Calculations on V3S5 (space group P1) with r2SCAN+U and PBEsol+U (remark: signs depend on the cell's orientation) yield an e11 of 0.93 C/m2, an e12 of 0.48 C/m2, an e13 of -1.02 C/m2, an e14 of 0.03 C/m2, an e15 of -0.35 C/m2 and an e16 of -0.20 C/m2.
Calculations on KCu(CO3)F (space group Pmc21) with r2SCAN and HSE06 (remark: signs depend on the cell's orientation) yield an e15 of -0.04 C/m2, an e24 of 0.39 C/m2, an e31 of 0.03 C/m2, an e32 of 0.46 C/m2 and an e33 of -0.10 C/m2.
With DFT (r2SCAN), we obtain for ZnGeAsP (space group Cc) (remark: signs depend on the cell's orientation) an e31 of 0.14 C/m2, an e32 of -0.14 C/m2, an e33 of 0.00 C/m2 and an e35 of -0.01 C/m2.
Calculations on Ba₃Lu₄O₉ (space group R32) with DFT (r2SCAN) (remark: signs depend on the cell's orientation) yield an e11 of 0.08 C/m2 and an e14 of -0.19 C/m2.